Computed values

With r2SCAN+rVV10//rev-vdW-DF2, we obtain for SiClF3 adsorbed on Si-terminated C49-TiSi2(021) (axes a < c < b) (remark: the same calculation in rev-vdW-DF2 missed its lab check on binding energies) a ΔG of adsorption at 200 °C and a pressure of 10 Pa, harmonic adsorbate model of 0.89 eV, a ΔG of adsorption at 300 °C and a pressure of 10 Pa, harmonic adsorbate model of 1.12 eV and a ΔG of adsorption at 400 °C and a pressure of 10 Pa, harmonic adsorbate model of 1.34 eV. Calculations on CH$_{3}$C(CH$_{2}$)CH$_{3}$ adsorbate on Al-terminated γ-TiAl (110) with rev-vdW-DF2 (remark: this method missed its lab check on binding energies) yield a ΔG of adsorption at 200 °C and a pressure of 10 Pa, harmonic adsorbate model of 0.64 eV, a ΔG of adsorption at 300 °C and a pressure of 10 Pa, harmonic adsorbate model of 0.87 eV and a ΔG of adsorption at 400 °C and a pressure of 10 Pa, harmonic adsorbate model of 1.10 eV. With optB88-vdW//rev-vdW-DF2, we obtain for HCHO* on Al/Co-terminated CoAl(110) (remark: the same calculation in rev-vdW-DF2 missed its lab check on binding energies) a ΔG of adsorption at 200 °C and a pressure of 10 Pa, harmonic adsorbate model of -0.34 eV, a ΔG of adsorption at 300 °C and a pressure of 10 Pa, harmonic adsorbate model of -0.07 eV and a ΔG of adsorption at 400 °C and a pressure of 10 Pa, harmonic adsorbate model of 0.20 eV. With RPBE//rev-vdW-DF2, we obtain for the RhF$_{4}$ adsorbate on Rh(111) (remark: the same calculation in rev-vdW-DF2 missed its lab check on binding energies) a ΔG of adsorption at 200 °C and a pressure of 10 Pa, harmonic adsorbate model of -1.12 eV, a ΔG of adsorption at 300 °C and a pressure of 10 Pa, harmonic adsorbate model of -0.84 eV and a ΔG of adsorption at 400 °C and a pressure of 10 Pa, harmonic adsorbate model of -0.58 eV. Calculations on NO* on Co/Si-terminated CoSi$_{2}$(110) with rev-vdW-DF2 (remark: this method missed its lab check on binding energies) yield a ΔG of adsorption at 200 °C and a pressure of 10 Pa, harmonic adsorbate model of -0.98 eV, a ΔG of adsorption at 300 °C and a pressure of 10 Pa, harmonic adsorbate model of -0.74 eV and a ΔG of adsorption at 400 °C and a pressure of 10 Pa, harmonic adsorbate model of -0.51 eV. Calculations on c-CH(SiCl$_{3}$)CHCHCHCH on CoSi(100) with mixed Co/Si termination with r2SCAN+rVV10//rev-vdW-DF2 (remark: the same calculation in rev-vdW-DF2 missed its lab check on binding energies; the slab's lower magnetic state isn't used) yield a ΔG of adsorption at 200 °C and a pressure of 10 Pa, harmonic adsorbate model of -0.32 eV, a ΔG of adsorption at 300 °C and a pressure of 10 Pa, harmonic adsorbate model of -0.02 eV and a ΔG of adsorption at 400 °C and a pressure of 10 Pa, harmonic adsorbate model of 0.27 eV. With rev-vdW-DF2, we obtain for Mo(CH2CHCH2)Cp(CO)2 adsorbed on Mo(110) (remark: this method missed its lab check on binding energies) a ΔG of adsorption at 200 °C and a pressure of 10 Pa, harmonic adsorbate model of -3.71 eV, a ΔG of adsorption at 300 °C and a pressure of 10 Pa, harmonic adsorbate model of -3.37 eV and a ΔG of adsorption at 400 °C and a pressure of 10 Pa, harmonic adsorbate model of -3.04 eV. With r2SCAN+rVV10//rev-vdW-DF2, we obtain for HI adsorbed on Al/Ir-terminated IrAl(110) (remark: the same calculation in rev-vdW-DF2 missed its lab check on binding energies) a ΔG of adsorption at 200 °C and a pressure of 10 Pa, harmonic adsorbate model of 0.33 eV, a ΔG of adsorption at 300 °C and a pressure of 10 Pa, harmonic adsorbate model of 0.54 eV and a ΔG of adsorption at 400 °C and a pressure of 10 Pa, harmonic adsorbate model of 0.76 eV. With r2SCAN+rVV10//rev-vdW-DF2, we obtain for CH$_{3}$F on Si-terminated tetragonal WSi$_{2}$(112) (remark: the same calculation in rev-vdW-DF2 missed its lab check on binding energies) a ΔG of adsorption at 200 °C and a pressure of 10 Pa, harmonic adsorbate model of 0.74 eV, a ΔG of adsorption at 300 °C and a pressure of 10 Pa, harmonic adsorbate model of 0.92 eV and a ΔG of adsorption at 400 °C and a pressure of 10 Pa, harmonic adsorbate model of 1.10 eV. With optB88-vdW//rev-vdW-DF2, we obtain for EtCpH adsorbed on Ni(111) (EtCpH: 1-ethylcyclopentadiene) (remark: the same calculation in rev-vdW-DF2 missed its lab check on binding energies) a ΔG of adsorption at 200 °C and a pressure of 10 Pa, harmonic adsorbate model of -0.37 eV, a ΔG of adsorption at 300 °C and a pressure of 10 Pa, harmonic adsorbate model of -0.08 eV and a ΔG of adsorption at 400 °C and a pressure of 10 Pa, harmonic adsorbate model of 0.20 eV. With r2SCAN+rVV10//rev-vdW-DF2, we obtain for the CH$_{3}$CH$_{2}$CHCH$_{2}$ adsorbate on Ru(10$\bar{1}$5) (remark: the same calculation in rev-vdW-DF2 missed its lab check on binding energies) a ΔG of adsorption at 200 °C and a pressure of 10 Pa, harmonic adsorbate model of -1.04 eV, a ΔG of adsorption at 300 °C and a pressure of 10 Pa, harmonic adsorbate model of -0.76 eV and a ΔG of adsorption at 400 °C and a pressure of 10 Pa, harmonic adsorbate model of -0.49 eV. Calculations on cyclo[CH2CH2CH2CHCH] adsorbed on Si-terminated Mo3Si(110) with optB88-vdW//rev-vdW-DF2 (remark: the same calculation in rev-vdW-DF2 missed its lab check on binding energies) yield a ΔG of adsorption at 200 °C and a pressure of 10 Pa, harmonic adsorbate model of 0.51 eV, a ΔG of adsorption at 300 °C and a pressure of 10 Pa, harmonic adsorbate model of 0.79 eV and a ΔG of adsorption at 400 °C and a pressure of 10 Pa, harmonic adsorbate model of 1.07 eV.